Computed values

compound; system; functional; remark; result
a free-standing (100) film of 3 cation layers cut from antipolar orthorhombic (Pbca) ZrO2; indexed on a 10.1 × 5.3 × 5.1 Å cell, bare; r2SCAN+rVV10; "not checked against measurements; it may have no barrier to the lower form; only metastable"; "effective coordination number in cation layer 1 (counted from the face with the higher vacuum level) 4.4; effective coordination number in cation layer 2 (counted from the face with the higher vacuum level) 6.6; effective coordination number in cation layer 3 (counted from the face with the higher vacuum level) 5.2"
a free-standing (011) film of 3 cation layers cut from polar orthorhombic (Pmn21) HfO2; indexed on a 3.4 × 5.1 × 3.8 Å cell, bare, faces named by its polarization as cut; r2SCAN+rVV10; "not checked against measurements; the film left that phase as it relaxed, and what it became depends on the search"; "effective coordination number in cation layer 1 (counted from the polarization's positive face) 5.8; effective coordination number in cation layer 2 (counted from the polarization's positive face) 6.8; effective coordination number in cation layer 3 (counted from the polarization's positive face) 5.8"
a free-standing (111) film of 5 cation layers cut from polar orthorhombic (Pca21) Hf0.5Zr0.5O2; polar axis c, Hf and Zr in alternate planes, 1×2 cell, with 3 × (F⁻ added on the positive face and O replaced by F on the negative face) per 91 Å² cell; r2SCAN+rVV10; not checked against measurements; "effective coordination number in cation layer 1 (counted from the polarization's positive face) 5.8; effective coordination number in cation layer 2 (counted from the polarization's positive face) 6.9; effective coordination number in cation layer 3 (counted from the polarization's positive face) 6.7; effective coordination number in cation layer 4 (counted from the polarization's positive face) 6.7; effective coordination number in cation layer 5 (counted from the polarization's positive face) 5.9"